Calculated properties

[ωB97M-V/SMD//B3LYP-D4] the aqueous cleavage of the Si-N bond of Si(CH3)(NH2)2-NHSiH3 (a cluster model of SiCN) by HF with HCl, 3 further explicit waters, etchant at 1 mol/L, its parts already together, associative path (remark: this method missed its lab check): electronic energy of the third intermediate relative to the separated reactants (adduct) = -170.3 kJ/mol, electronic energy of the product complex relative to the separated reactants = -227.3 kJ/mol
[ωB97M-V/SMD//B3LYP-D4] aqueous cleavage of the Si-O bond of Si(OSiH3)2(O⁻)-OSiH3 (a cluster model of SiO2 in an alkali) by water (helped by H3PO4), with 3 extra explicit water molecules and 1 M etchant, via an associative route (remark: this method missed its lab check): electronic energy of the third intermediate relative to the separated reactants (adduct) = -71.0 kJ/mol, electronic energy of the fourth transition state relative to the separated reactants (Si-O breaks) = -72.2 kJ/mol, electronic energy of the product complex relative to the separated reactants = -102.2 kJ/mol